DFT results

r2SCAN run on tetragonal MnSe2Zn (I-42d, No. 122) finished: formation energy = -0.89 eV per atom
r2SCAN+rVV10 run on cubic AsCs3S3 (P2_13, No. 198) finished: formation energy = -1.14 eV per atom
r2SCAN+U run on MgThV2O8 (P21) finished: formation energy = -2.95 eV per atom
r2SCANh run on orthorhombic Ge2Lu2O7 (Fdd2, No. 43) finished: formation energy = -2.80 eV per atom
r2SCAN run on monoclinic LiMg5N12Sn5V (Pc, No. 7) finished: formation energy = -0.58 eV per atom
r2SCAN+rVV10 run on orthorhombic CdMg2S2Se (Cmc2_1, No. 36) finished: formation energy = -1.32 eV per atom
r2SCAN run on hexagonal PbTe (P6_3/mmc, No. 194) finished: formation energy = -0.49 eV per atom; vs observed: PbTe (B1, Fm-3m): formation enthalpy -73.2 kJ/mol, or -0.379 eV/atom (298 K)
r2SCAN run on monoclinic H2N12Ni3Sc12 (P2_1/m, No. 11) finished: formation energy = -1.78 eV per atom
r2SCAN run on monoclinic Ag4CdP12 (P2_1/c, No. 14) finished: formation energy = -0.08 eV per atom
r2SCAN run on Rb4Al2O5 (P21/c) finished: formation energy = -2.33 eV per atom
r2SCAN+rVV10 run on orthorhombic CaCs2Te2 (Cmc2_1, No. 36) finished: formation energy = -1.45 eV per atom
HSE06 run on tetragonal AlCuS2 (I-42d, No. 122) finished: formation energy = -0.93 eV per atom
r2SCAN run on ZnGa2SnP4 (I-42m) finished: formation energy = -0.39 eV per atom
r2SCAN run on triclinic AsKO7P2 (P-1, No. 2) finished: formation energy = -2.12 eV per atom
r2SCAN run on monoclinic P4PtSi (P2_1/c, No. 14) finished: formation energy = -0.46 eV per atom
r2SCAN+rVV10 run on monoclinic ordered Ga2Te1.75Se1.25 (Pm, No. 6) finished: formation energy = -0.50 eV per atom
r2SCAN run on hexagonal AlB8Sc3 (P6/mmm, No. 191) finished: formation energy = -0.70 eV per atom
r2SCAN run on monoclinic AlBaGaO4 (P2_1, No. 4) finished: formation energy = -2.88 eV per atom
r2SCAN run on monoclinic ordered CsBr0.5Cl2.5 (P2_1/m, No. 11) finished: formation energy = -1.26 eV per atom
HSE06 run on LaInO3 (R-3) finished: formation energy = -2.50 eV per atom
r2SCAN+rVV10 run on In4TeSe2 (Pnnm) finished: formation energy = -0.48 eV per atom
r2SCAN run on K2Au (I4/mcm) finished: formation energy = -0.20 eV per atom
r2SCAN+rVV10 run on monoclinic B3BeLaO7 (Pc, No. 7) finished: formation energy = -3.06 eV per atom
HSE06 run on monoclinic O8P2Zn3 (C2/c, No. 15) finished: formation energy = -2.05 eV per atom; vs observed: O8P2Zn3 (phase not stated): formation enthalpy -2892 kJ/mol, or -2.306 eV/atom (298 K)
r2SCAN run on hexagonal GeTa2V3 (P6_3/mmc, No. 194) finished: formation energy = -0.29 eV per atom
r2SCAN run on Mg2Pt3O8 (R-3m) finished: formation energy = -1.22 eV per atom
HSE06+D3 run on rhombohedral GaI6Sb (R-3, No. 148) finished: formation energy = -0.39 eV per atom
r2SCAN+rVV10 run on VTeCl3OF4 (Cm) finished: formation energy = -2.02 eV per atom
PBEsol run on α-PbO2-type IrO2 finished: formation energy = -0.80 eV per atom; vs observed: IrO2 (P42/mnm): formation enthalpy -240.2 kJ/mol
r2SCAN run on tetragonal Bi2BrClDy2O8Pr2 (P4mm, No. 99) finished: formation energy = -2.86 eV per atom
r2SCAN run on rhombohedral B2Be3 (R-3c, No. 167) finished: formation energy = 0.23 eV per atom
r2SCAN run on tetragonal MgMnS2 (P-4m2, No. 115) finished: formation energy = -1.38 eV per atom